DFT results

According to r2SCAN, Ta3Cr2Mo4 (space group #164) ([1-100] axis strained uniaxially by +0.75%) has an atomic volume of 15 Å3/atom.
According to MACE-MPA-0+D3(BJ) (machine-learned potential), MgSnO2 (space group Imma) has an atomic volume of 16 Å3/atom.